Simulation summary

ωB97X-D3(BJ) run on gas-phase TS for protolytic formation of ReF₅I from ReF₆ and HI with release of HF, doublet path finished: length of the breaking Re–F bond = 2.03 angstrom, breaking-bond Re-F MBO = 0.65, length of the breaking H–I bond = 1.71 angstrom, breaking-bond H-I MBO = 0.73, forming Re–I bond length = 2.87 angstrom, Mayer bond order (MBO) of the Re–I bond being formed = 0.67